PBEsol at r2SCAN's lattice run on low quartz (SiO₂), Ge–N defect pair (Ge(Si)–N(O)), charge +1, C1 symmetry, atom: the defect's N, with 1 Si and 1 Ge as neighbours finished: single-atom (Einstein) wavenumber (stiffest axis, with all other atoms held) = 812 cm-1
DFT-r2SCAN run on 4H-SiC (No. 186), native Si interstitial (Siᵢ), 4H polytype, charge -2, C1 symmetry, atom: the defect's Si, with 2 C and 4 Si as neighbours (remark: further local modes may be missing) finished: single-atom (Einstein) wavenumber (stiffest axis, with all other atoms held) = 625 cm-1, single-atom (Einstein) wavenumber (middle axis, with all other atoms held) = 515 cm-1, single-atom (Einstein) wavenumber (softest axis, with all other atoms held) = 359 cm-1
DFT-r2SCAN run on ferroelectric orthorhombic HfO₂, Al–Si defect pair (Al(Hf)–Si(Hf)), charge -3, C1 symmetry, atom: the defect's Si, with 3 O and 1 Hf as neighbours finished: single-atom (Einstein) wavenumber (stiffest axis, with all other atoms held) = 544 cm-1, single-atom (Einstein) wavenumber (middle axis, with all other atoms held) = 497 cm-1, single-atom (Einstein) wavenumber (softest axis, with all other atoms held) = 427 cm-1
DFT-r2SCAN run on diamond-cubic Ge, substitutional B atom (B(Ge)), at the measured lattice, charge -1, Td symmetry, atom: the defect's B, with 4 Ge as neighbours finished: single-atom (Einstein) wavenumber (stiffest axis, with all other atoms held) = 517 cm-1, single-atom (Einstein) wavenumber (middle axis, with all other atoms held) = 517 cm-1, single-atom (Einstein) wavenumber (softest axis, with all other atoms held) = 516 cm-1
DFT-r2SCAN run on diamond cubic Si (Fd-3m), Au on Si's site next to interstitial O, charge -1, Cs symmetry, atom: the defect's O, with 2 Si as neighbours finished: single-atom (Einstein) wavenumber (stiffest axis, with all other atoms held) = 989 cm-1, single-atom (Einstein) wavenumber (middle axis, with all other atoms held) = 199 cm-1, single-atom (Einstein) wavenumber (softest axis, with all other atoms held) = 149 cm-1
DFT-r2SCAN run on bixbyite In₂O₃ (No. 206), F atom occupying an O lattice site (F(O)), charge +1, C1 symmetry, atom: the defect's F, with 4 In and 2 O as neighbours finished: single-atom (Einstein) wavenumber (stiffest axis, with all other atoms held) = 368 cm-1, single-atom (Einstein) wavenumber (middle axis, with all other atoms held) = 257 cm-1, single-atom (Einstein) wavenumber (softest axis, with all other atoms held) = 231 cm-1
DFT-r2SCAN run on β-Ga2O3 (C2/m), C on O's site next to Ge on Ga's site, charge -1, at a 4-fold site of O and a 4-fold site of Ga, Cs symmetry, atom: the defect's C, with 1 Ge and 3 Ga as neighbours finished: single-atom (Einstein) wavenumber (stiffest axis, with all other atoms held) = 913 cm-1, single-atom (Einstein) wavenumber (middle axis, with all other atoms held) = 695 cm-1, single-atom (Einstein) wavenumber (softest axis, with all other atoms held) = 639 cm-1
DFT-r2SCAN run on beta-Si₃N₄, C interstitial (Cᵢ), charge -2, C1 symmetry, atom: the defect's C, with 1 N and 3 Si as neighbours finished: single-atom (Einstein) wavenumber (stiffest axis, with all other atoms held) = 935 cm-1, single-atom (Einstein) wavenumber (middle axis, with all other atoms held) = 893 cm-1, single-atom (Einstein) wavenumber (softest axis, with all other atoms held) = 681 cm-1